DFT results

## free-standing (210) slab of antipolar orthorhombic (Pbca) Hf<sub>0.5</sub>Zr<sub>0.5</sub>O<sub>2</sub> with 7 cation layers, indexed on a 10.0 × 5.2 × 5.1 Å cell, Hf and Zr in alternate planes, bare
PBEsol on r²SCAN+rVV10 geometries results
remark: not checked against measurements
surface energy σ (mean of both faces): 1.67 J/m^2
E − E(bulk monoclinic P21/c): 587.7 meV per cation
polymorph energy of the bulk from which the slab was cut, measured from the monoclinic (P21/c) bulk: 41.1 meV per cation
absolute value of the vacuum-level discontinuity across the film: 0.24 eV

## Pca2_1 ZrO<sub>2</sub> (110) slab in vacuum (8 cation layers), polar axis c, at -1.5% biaxial strain, bare
r²SCAN+rVV10 results
remark: not checked against measurements
surface energy σ (mean of both faces, relative to the equally strained crystal): 1.97 J/m^2
excess energy over the strain-free bulk monoclinic polymorph (P21/c): 609.3 meV per cation
bulk energy difference ΔE (equally strained parent crystal minus unstrained monoclinic P21/c): 55.3 meV per cation
absolute value of the vacuum-level discontinuity across the film: 0.00 eV

## free-standing (110) slab of tetragonal (P42/nmc) HfO<sub>2</sub> with 6 cation layers, indexed on a 3.6 × 3.6 × 5.2 Å cell, with 1 × (3 O replaced by 2 N) on each face per 26 Å² cell
one-shot HSE06 on r²SCAN+rVV10 orbitals and geometries results
remark: not checked against measurements; it may have no barrier to the lower form; only metastable
surface energy σ (mean of both faces, relative to the crystal and free NH3 and H2O at 0 K): 4.50 J/m^2
energy with respect to the bulk monoclinic (P21/c) phase and isolated NH<sub>3</sub> and H<sub>2</sub>O molecules at 0 K: 1373.2 meV per cation